Simulation summary

KNaTl2I4 in P2/m, +3% uniaxial strain along [100], other dimensions held / SevenNet-l3i5 (machine-learned potential) / strain energy 2.225 meV per atom / uniaxial stress (+ tensile, − compressive) 0.530 GPa
SrH2PbO2BrCl in Cm, uniaxial strain ∥ [100]: +3% / r²SCAN / lattice parameter a 11.79 Å / lattice parameter b 4.002 Å / lattice parameter c 7.275 Å / mass density 4.840 g/cc / mean NN distance 1.782 Å / shortest Sr–neighbor distance in the first coordination shell 2.486 Å
ordered RuNiGe0.5Si0.5 in P4mm / MACE-MPA-0 (machine-learned potential) / compression modulus 184 GPa
La3Y3InGa2Ge3 in C2 / HSE06 / N(E) within ~0.4 eV of EF 0.570 states/eV per atom
IrAl3 in P-3m1 / r²SCAN / c-axis resistivity–mean free path product 10.65 10⁻¹⁶ Ω m²
Ra2TlTaO6 in Fm-3m / HSE06 / Poisson's ratio (Hill) 0.302 / aggregate compressional wave velocity VP 4.765 km s⁻¹ / polycrystalline shear wave velocity 2.539 km s⁻¹ / Debye temperature from elastic wave velocities 340.3 K
Ag3VS3Se in R3m / LDA+U / calculated smallest valence-to-conduction band gap at the same k-point 1.263 eV
Li2BiIO6 in Fm-3m / r2SCAN+D4 / calculated bandgap energy 1.85 eV
MgTiCuIn in P4mm / PET-OMat-S (machine-learned potential) / compression modulus 76 GPa
AuAsTe in Cm / HSE06+D3(BJ) / lowest zone-centre optic mode frequency (negative when imaginary) 52.15 1/cm
Rb2ZnSe2 in Ibam / PBEsol / ε(0) 8.5
RhCuAl2 in Fm-3m / r²SCAN / average volume per atom 13.2 Å^3/atom
K2TeO4 in I4/mmm / PET-OMat-S (machine-learned potential) (remark: without LO-TO splitting) / highest phonon wavenumber at q = 0 (without LO–TO splitting) 682 1/cm
Ga3AlBAs5 in R3m, at the lattice parameters of Ga3AlBP5 / HISS / calculated smallest valence-to-conduction band gap at the same k-point 1.401 eV
KCaI2Br in P1, biaxial ε∥ = +3%, (001) plane / GW (G₀W₀@r2SCAN) / calculated smallest valence-to-conduction band gap at the same k-point 6.274 eV
CaMgS2 in P4/mmm / LDA / E_form -1.90 eV atom⁻¹